compound	space group	method	strongest infrared line [cm-1]	strongest infrared line's intensity [km/mol]	total infrared intensity [km/mol]	highest polar longitudinal frequency [cm-1]
CsTmS2	P63/mmc	r²SCAN+rVV10 and r²SCAN	179	1048	1377	298
Cu3Nb2O8	P-1	r²SCAN and HSE06	530	3115	13785	865